Compound  Case  Theory  Remark  Mean absolute nuclear quadrupole coupling constant C_Q of indium-115 across the 3 sites with 5 bonded oxygen neighbours [MHz]
low-density non-crystalline InGaZnO4 (mass density 5.53 g/cm³)  metal with a share of the trapped electrons at an O vacancy (charge 0)  HSE06 on r²SCAN geometries  such values missed their lab check, which had only other elements; a learned potential made the glass; some sites may ionize in a larger cell; some sites include a lasting rearrangement of the glass  242